First-principles data

r²SCAN ΔSCF on r²SCAN+rVV10 geometries run on Si(111), with one OH on each top Si atom, C atom (in C3H9Si; bonded to 3 H and Si; one of 3 alike) of the adsorbed product of the step O-H* + SiMe3(NMe2) → O-SiMe3* + HNMe2, coverage 0.87 per nm² (remark: not checked against measurements; an idealized termination; the product may have lower forms) finished: core-level C 1s binding-energy shift (relative to C bonded to 3 H and Si in gaseous SiMe3(NMe2)) = -1.17 eV, initial-state part of the C 1s shift (relative to C bonded to 3 H and Si in gaseous SiMe3(NMe2)) = -0.02 eV, final-state (screening) part of the C 1s shift (relative to C bonded to 3 H and Si in gaseous SiMe3(NMe2)) = -1.15 eV
HSE06-D3(BJ)//r²SCAN+rVV10 run on F-covered bixbyite Y2O3(111) with 3.1 F atoms per nm², reaction Y(hfac)* + F* + Hhfac(g) → Y(hfac)2* + HF(g) at a top Y atom (originally bonded to 3 O and 3 F), 1.94 nm² surface cell (remark: not checked against measurements; a state may be metastable) finished: reaction energy of the ligand's uptake = -0.22 eV
ωB97M-V//ωB97X-D3(BJ) run on gas-phase reaction e + MoF4(NH2) → MoF3(NH2) + F⁺ + 2e (remark: not checked against measurements) finished: thermochemical threshold energy at 0 K = 21.97 eV
ωB97X-D3(BJ) run on the transition state of the gas-phase protolysis SiCl4 + (CH3)3CNH2 → SiCl3NHC(CH3)3 + HCl, singlet path finished: Si-Cl distance (breaking bond) = 2.93 Å, Si-Cl Mayer bond order (breaking bond) = 0.30, H-N distance (breaking bond) = 1.09 Å, H-N Mayer bond order (breaking bond) = 0.72, Si-N distance (forming bond) = 1.83 Å, Si-N Mayer bond order (forming bond) = 0.92
r²SCAN+rVV10 on rescaled r²SCAN geometries run on TiSi2 (space group Cmcm), F migration by the interstitial mechanism (remark: not checked against measurements) finished: migration barrier for diffusion within the (010) plane (without zero-point energy) = 0.43 eV, migration barrier for diffusion within the (010) plane (with zero-point energy from r2SCAN) = 0.41 eV
optB88-vdW//r²SCAN+rVV10 run on amorphous SiO2 with 4.1 F per nm², reaction SiMe3(NMe2) → SiMe3* + NMe2* (opening one of the surface's Si-O bonds; SiMe3(NMe2) = (dimethylamino)trimethylsilane), 1.45 nm² cell (remark: r2SCAN+rVV10 missed its lab check on barriers; an unconfirmed saddle; one patch of a glass that a learned potential made; the slab has a lower form) finished: activation barrier (from the adsorbed state) = 1.16 eV, transition-state energy (relative to the separated reactants) = 0.26 eV
DFT-r2SCAN run on polar Pca2₁ ZrO2 with cation-site fractions of 3.12% Sc and 3.12% Ta, unstressed, one Zr30ScTaO64 SQS, uniform polarization inversion, SA-type oxygen displacement across the cation planes, Pbcm structure on the path (remark: the same calculation in r2SCAN+rVV10 missed its lab check; real films switch at far lower fields) finished: intrinsic coercive field from the path's steepest slope (forward) = 14.7 MV/cm, intrinsic coercive field from the path's steepest slope (backward) = 14.7 MV/cm
ωB97M-V//ωB97X-D3(BJ) run on the gas-phase dissociation TeF4⁻ → TeF3⁻ + F (remark: not checked against measurements) finished: dissociation energy at 0 K = 3.37 eV